{"formula": "AuAg4", "sg": "I4/m", "case": "(110) surface, 13.6 Å film", "xc": "EAM (force field)", "γ_surf [J/m^2]": 1.07}
{"formula": "ScHfP2 (scandium hafnium phosphide)", "sg": "R-3m, No. 166", "case": "(11-20) face, 12.9 Å slab", "xc": "DFT-HSE06", "workfunction [eV]": 3.78}
{"formula": "PdAl4Si (palladium aluminum silicide)", "sg": "R-3m, No. 166", "case": "Ga-for-Al substitution (4-fold site), 1 out of 16", "xc": "DFT-r2SCAN", "remark": "doubtful", "density of states within about 0.4 eV of the Fermi energy [states/eV per atom]": 0.318}
{"formula": "Ti2PtCuAl2", "sg": "P-6m2", "case": "(11-20) surface, 4.3 Å film", "xc": "DFT-PBEsol", "density of states within about 0.2 eV of the Fermi energy [states/eV per atom]": 1.383}